Calculated properties

Within r2SCAN, Ba2CuF7 (space group C2/c) is found to have a frequency of the strongest IR mode of 176 cm⁻¹, an integrated molar absorption coefficient of the strongest IR band of 328 km/mol, a total intensity of the IR-active modes of 1947 km/mol and a highest polar longitudinal optical phonon frequency of 678 cm⁻¹. AgMn3(H2AsO4)(AsO4)2 (space group C2/c) was studied in r2SCAN+U and HSE06, where its frequency of the strongest IR mode equals 1935 cm⁻¹, its integrated molar absorption coefficient of the strongest IR band equals 10140 km/mol, its total intensity of the IR-active modes equals 26538 km/mol and its highest polar longitudinal optical phonon frequency equals 2109 cm⁻¹.